Calculated properties

Task: estimate the r²SCAN result for Zr on Hf's site next to a vacancy of O in monoclinic HfO2 in P21/c (charge +2, on the O site with 3 Hf at 2.04 to 2.14 Å) (remark: such values missed their lab check, which had only other elements; the frozen core may make Hf's shifts 10 to 20% too large).
Answer: defect-induced change in the 4f binding energy of one hafnium atom 2.8 Å from the center of the defect (initial-state model, relative to the perfect crystal) 0.48 eV, defect-induced change in the 4f binding energy of one hafnium atom 3.3 Å from the center of the defect (initial-state model, relative to the perfect crystal) 0.52 eV and defect-induced change in the 4f binding energy of one hafnium atom 4.4 Å from the center of the defect (initial-state model, relative to the perfect crystal) 0.22 eV

Task: estimate the r²SCAN result for substitutional N on the O site (NO) in ZrHfO₄ in Pc (polar orthorhombic phase, Hf and Zr in alternate (001) planes, charge -1, on the O site with 2 Hf at 2.12 to 2.24 Å and 2 Zr at 2.15 to 2.26 Å) (remark: such values missed their lab check, which had only other elements; the frozen core may make Hf's shifts 10 to 20% too large).
Answer: defect-induced change in the 4f binding energy of one hafnium atom 2.1 Å from the center of the defect (initial-state model, relative to the perfect crystal) -0.45 eV and defect-induced change in the 4f binding energy of one hafnium atom 2.2 Å from the center of the defect (initial-state model, relative to the perfect crystal) -0.36 eV

Task: estimate the r²SCAN result for substitutional N on the O site neighboring substitutional N on the O site (NO–NO) in zircon-type HfSiO₄ (charge 0) (remark: such values missed their lab check, which had only other elements; the frozen core may make Hf's shifts 10 to 20% too large).
Answer: defect-induced change in the 4f binding energy of one hafnium atom 2.0 Å from the center of the defect (initial-state model, relative to the perfect crystal) -0.83 eV, defect-induced change in the 4f binding energy of one hafnium atom 2.7 Å from the center of the defect (initial-state model, relative to the perfect crystal) -0.10 eV and defect-induced change in the 4f binding energy of one hafnium atom 5.7 Å from the center of the defect (initial-state model, relative to the perfect crystal) 0.34 eV